Computed values

Pb3SSeTe (11-20) (P3m1), t_film = 6.5 Å
functional: PET-OMAD-S (machine-learned potential)
specific surface energy: 0.52 J m⁻²

AuCuAl4 intermetallic (Cmme), (110) surface plane, t_film = 6.6 Å
functional: r²SCAN
remark: doubtful: it includes the strain energy of another functional's geometry
specific surface energy: 0.93 J m⁻²